compound, space group, theory, result
C2HgN2S2, P2_1/c, r²SCAN+D3(BJ), lowest optical phonon at the zone centre (negative if imaginary) 20.42 cm⁻¹
CaPdAgSi2, I-4m2, PET-OMAD-S (machine-learned potential), shear modulus (Hill average) 41.96 GPa; Young's modulus (Hill average) 110.3 GPa; elastic constant C11 149.4 GPa; elastic constant C12 53.12 GPa; elastic constant C13 83.64 GPa; elastic constant C33 161.9 GPa